crystal; space group; case; theory; remark; result
initially bare ZrN(100), after adsorbing 2.4 Cl per nm²; -; reaction 1/2 Cl2(g) → Cl(surface), 0.84 nm² cell; RPBE//r2SCAN+rVV10; not checked against measurements; "mean reaction energy between zero coverage and this coverage -2.83 eV; mean energy change of the reaction on going from 1.2 nm⁻² to this coverage -2.71 eV"
wurtzite GaN; P63mc; Re on Ga's site, charge +1, spin 1/2, about Cs symmetry, nucleus: Ga with 4 N at 1.94 to 1.97 Å, 3.34 Å from the atom with the most spin; HSE06; the isotropic part lacks core polarization; "gallium-69 hyperfine parameter along the principal axis of weakest coupling -7.04 MHz; ⁶⁹Ga A-tensor eigenvalue of intermediate magnitude -7.48 MHz; largest-magnitude principal value of the ⁶⁹Ga hyperfine tensor -8.54 MHz"
zinc-blende Si₀.₅Ge₀.₅; -; vanadium in an interstitial position, an ordered alloy, charge +1, spin 2, about Td symmetry, nucleus: Si with 4 Ge at 2.40 Å, 9.91 Å from the atom with the most spin, mean of 12 alike; r2SCAN on HSE06 geometries; "the ground state is unsure; a mean over unlike nuclei or directions"; Voronoi atomic spin population ρ 0.002 electrons
iridium monosilicide; Pnma, #62; gallium at the silicon position, chemical potentials bounded by the elemental phases or spontaneous vacancy formation, competing compounds not considered; r2SCAN; not checked against measurements; "heat of solution of bulk gallium at the Ir-rich limit -0.66 eV; heat of solution of bulk gallium at the Si-rich limit 0.80 eV"
α-Al2O3; R-3c; La on Al's site next to La on Al's site, charge 0, atom: O with 4 Al at 1.89 to 2.12 Å and 1 La at 2.85 Å, 2.8 Å from the defect; r2SCAN ΔSCF; such values missed their lab check; "O 1s core-level shift relative to the perfect crystal 0.27 eV; initial-state term of ΔEB(O 1s) (defective minus perfect crystal) 0.52 eV; screening contribution to the O 1s binding-energy shift with respect to the pristine crystal -0.25 eV"
reaction ScI3* + SiH3* → ScI2* + SiH3I* on Sc/Si-terminated ScSi(010) (axes c < a < b); -; -; optB88-vdW//rev-vdW-DF2; "the same calculation in rev-vdW-DF2 missed its lab check; the barrier may be too low, as DFT didn't follow the whole path; the path's real top is probably higher; only an estimate, as no saddle converged; the top lies below the separated reactants or products"; ETS − EIS, with the reactants adsorbed separately as the initial state 1.13 eV
gaseous AsMe2(NHtBu); -; name: (tert-butylamino)dimethylarsine; binary-encounter-Bethe (BEB) theory on Hartree-Fock orbitals with an ωB97M-V threshold; not checked against measurements; E(σ_max) for electron-impact ionization 72 eV
otherwise clean GaAs(001) with the α variant of the centred 4×4 reconstruction; -; "reaction PH3(g) + Cl* → PH2* + HCl(g) (exchange with a surface group; the molecule's H atom bonds to the surface group's Cl atom, and the rest of the molecule stays on the surface) at a surface Ga atom, one neighbouring As carries H, the dimer sits mid-block, 1.28 nm² cell"; transition-state theory on HSE06-D3(BJ)//r2SCAN+rVV10; "not checked against measurements; the barrier may be largely the molecule's release from another site"; "log rate (base 10, s⁻¹ per free site) with the gas at 1 Torr as the initial state, at 400 °C -2.5; log rate (base 10, s⁻¹ per free site) with the gas at 1 Torr as the initial state, at 550 °C -1.3; log rate (base 10, s⁻¹ per free site) with the gas at 1 Torr as the initial state, at 700 °C -0.5; log10 k (s⁻¹) for barrier crossing from the adsorbed state, 400 °C 1.0; log10 k (s⁻¹) for barrier crossing from the adsorbed state, 550 °C 3.3; log10 k (s⁻¹) for barrier crossing from the adsorbed state, 700 °C 4.8"
Ir(100): cyclo[CH₂CH₂CH₂CH₂CH₂CH₂]* → cyclo[CH₂CH₂CH₂CH₂CH₂CH]* + H*; -; -; harmonic transition-state theory on rev-vdW-DF2; this method missed its lab check on barriers; "log10(kf/s⁻¹) at 200 °C 9.4; log10(kf/s⁻¹) at 300 °C 9.9; log10(kf/s⁻¹) at 400 °C 10.3; base-10 logarithm of the per-site reverse rate constant in s⁻¹ at 300 °C and unit coverages 6.5; log10 of the reactive uptake coefficient per gas-surface collision at T = 300 °C 0.0"
β-gallium sesquioxide; -; complex of lithium at the gallium position and nitrogen at the oxygen position, charge +1, spin 1, on the Ga site with 4 O at a mean 1.84 Å and the O site with 3 Ga at a mean 1.91 Å, about C1 symmetry; DD-PBE0 on HSE06 geometries; -; "integrated spin density summed over all Ga sites 0.07 electrons; integrated spin density summed over all Li sites 0.01 electrons; integrated spin density summed over all N sites 1.40 electrons; integrated spin density summed over all O sites 0.52 electrons"
beta-carborundum; -; magnesium at the silicon position, 3C polytype, charge +1, spin 3/2, about Td symmetry, nucleus: C with 4 Si at 1.88 to 1.89 Å, 2.92 Å from the atom with the most spin, mean of 12 alike; PBEsol on HSE06 geometries; -; "isotropic HFCC for ¹³C 2.34 MHz; axial component b of the carbon-13 hyperfine tensor (A∥ = a + 2b) 1.95 MHz; Voronoi atomic spin population ρ 0.054 electrons"
dissociation of adsorbed HF into adsorbed F and H on the Si-terminated (112) surface of tetragonal WSi₂ precovered with 16.9 F per nm²; -; 1.24 nm² surface supercell; rev-vdW-DF2; "this method missed its lab check on clean surfaces' barriers; the surface itself rearranges; the layer has a lower arrangement that the search missed; may include a further rebuilding of the surface"; reaction barrier measured from the adsorbed reactant 0.88 eV
hydroxylated monoclinic HfO₂(-111) with 2.3 terminal and 2.3 bridging OH/nm²; -; "reaction O-Co(C5H5)* + H2O → O-Co(OH)* + CpH (co-reactant's ligand exchange; following O-H* + CoCp2 → O-Co(C5H5)* + CpH; the grafted Co is bonded to two O of the surface), surface cell area 1.31 nm²"; RPBE//r2SCAN+rVV10; "r2SCAN+rVV10 missed its lab check on barriers; a spin crossing wasn't calculated; the barrier may be largely the molecule's release from another site"; "barrier height referenced to the adsorbed state 1.12 eV; relative energy of the transition state (zero = separated reactants) 0.45 eV; reverse reaction barrier relative to the adsorbed product state 0.69 eV; overall reaction barrier, maximum energy rise from any state to a subsequent state, including product desorption 1.12 eV"
zinc-blende InP; F-43m; Fe on In's site, charge -1, spin 2, about D2d symmetry, nucleus: P with 1 Fe at 2.43 Å and 3 In at 2.54 to 2.55 Å, 2.43 Å from the atom with the most spin, mean of 4 alike; HSE06; the isotropic part lacks core polarization; "³¹P A-tensor principal component of least magnitude 22.0 MHz; middle principal phosphorus-31 HFC value by magnitude 22.6 MHz; strongest principal phosphorus-31 hyperfine coupling 25.6 MHz"
amorphous InGaZnO₄ surface at a coverage of 6.9 OH per nm²; -; C atom (bonded to 3 H and C) of intact adsorbed Pt(MeCp)Me3, coverage = 0.86/nm2; HSE06 ΔSCF on r2SCAN+rVV10 geometries; "its lab check passed, but had no case like this; one small patch, and a learned potential made the glass; the surface is metastable, as it has a lower form; partly dissociated, with a bond stretched by over 18%; a bond of the surface opens"; C 1s core ionization energy (relative to the vacuum level of the surface with no adsorbate, calibrated using one experimental peak) 289.76 eV
clean Ru(0001) surface; -; "band of the antisymmetric deformation of CH3 bonded to Ru and Si (the lower in wavenumber of 2 such; 2 modes per cell) at the reacting site before the step Cl* + SiMe3* → SiMe3Cl (earlier: SiMe3Cl dissociates at its bond to Cl), 1.0 nm² supercell"; r2SCAN+rVV10; not checked against measurements; per-cell infrared absorption intensity for light polarized normal to the surface 2.2 km/mol